Within r²SCAN, Re2MoSe4Te2 (#156) is found to have an average DOS within approximately ±0.2 eV of the Fermi level of 0.483 states/eV per atom. Within r²SCAN, YbAu3B2 (#191) (remark: doubtful: two programs disagree under PBEsol) is found to have an average DOS within approximately ±0.2 eV of the Fermi level of 0.395 states/eV per atom. Ti3SbO2 (#164) (at 6 GPa) was studied in SOGGA11, where its average DOS within approximately ±0.2 eV of the Fermi level equals 0.879 states/eV per atom. Hf3Ni3Ge2Si (#189) was studied in MS-B86bl, where its average DOS within approximately ±0.2 eV of the Fermi level equals 0.463 states/eV per atom.